crystal  space group  case  method  remark  lattice thermal conductivity at 200 K [W/(m K)]  lattice thermal conductivity at 400 K [W/(m K)]  lattice thermal conductivity at 600 K [W/(m K)]
3C-SiC  -  Cr dopant on a C site (Cr_{C}), charge state +2, 2 unpaired electrons, off-site Cr resembling a vacancy-interstitial pair, free-carrier scattering neglected, defect concentration 1 × 10²⁰ cm⁻³  HSE06 (partly with r²SCAN force constants) + T-matrix and Boltzmann transport  the same calculation in r2SCAN missed its lab check on dopants that give free carriers; the defect's scattering is probably a little low; leaves out scattering by the defect's spin or reorientation; may not be converged in the phonon mesh; from a small supercell, whose images affect the defect strongly; the force constants are rough  208  132  101
wurtzite GaN  -  B interstitial (B_{i}), charge state +1, free-carrier scattering neglected, defect concentration 1 × 10²⁰ cm⁻³, directionally averaged  r²SCAN + T-matrix and Boltzmann transport  this method missed its lab check on dopants that give free carriers; the defect's scattering is probably a little low  179  95.7  68.5
zinc-blende GaAs  F-43m  Sn on As's site, charge +1, 2 unpaired electrons, no free-carrier scattering, 1e20 defects/cm³  HSE06 (partly with r²SCAN force constants) + T-matrix and Boltzmann transport  the same calculation in r2SCAN missed its lab check on dopants that give free carriers; the defect's scattering is probably a little low; leaves out scattering by the defect's spin or reorientation; rough, as its electronic state depends on the k-points  34.9  20.2  14.3
ZB InAs  -  Gd dopant on an In site (Gd_{In}), neutral, defect concentration 1 × 10²⁰ cm⁻³  HSE06 (partly with r²SCAN force constants) + T-matrix and Boltzmann transport  the same calculation in r2SCAN missed its lab check  19.2  10.7  7.45
wurtzite ZnO  -  Sr dopant on a Zn site (Sr_{Zn}), defect charge q = 0, n_def = 1 × 10^20 cm^-3, orientation-averaged  HSE06 (partly with r²SCAN force constants) + T-matrix and Boltzmann transport  the same calculation in r2SCAN missed its lab check  49.5  25.2  16.7